According to vdW-DF-C09, zirconium platinum sulfide (ZrPtS4) (space group P2/m) (+3% [010] uniaxial strain, lateral dimensions fixed) has an effective mass of electrons of 0.47 m0. At the DFT-PBEsol level, Sc2B3N5 (space group C2) (remark: doubtful) shows an effective mass of electrons of 1.38 m0. At the DFT-r2SCAN level, Y4AsO4Cl (space group P2/m) (+1% [010] uniaxial strain, lateral dimensions fixed) shows an effective mass of electrons of 0.72 m0. According to PBE+D3(BJ), calcium magnesium hydride (CaMg3H8) (space group Immm) has an effective mass of electrons of 0.67 m0. Measurements on unstrained GaN (zincblende, F-43m) find an electron mass of 0.15 m_e. According to r²SCAN+D4, zinc-blende GaN (+2% biaxial strain parallel to (110)) has an effective mass of electrons of 0.16 m0. At the mBJ level, Mg3ZnSi2O8 (space group R-3m) shows an effective mass of electrons of 0.42 m0. According to DFT-r2SCAN, a sheet of As4Se3S3 (remark: doubtful: the differences between the cells may be largely numerical noise or rounding) has an effective mass of electrons of 1.03 m0. According to GLLB-SC, gallium aluminum oxide (GaAlO3) (space group R3c) (-0.8% biaxial strain parallel to (0001)) has an effective mass of electrons of 0.38 m0.